Calculated properties

With DFT (PBE), we obtain for the (11-20) surface of CdAl2HfO6 (space group P-3m1) (3.4 Å film) a CBM depth below vacuum of 3.65 eV. Calculations on a 2D slab of ordered W0.5Mo0.5Se2 (space group C2/m, No. 12) (2 ML) with DFT-LDA yield a CBM depth below vacuum of 4.15 eV.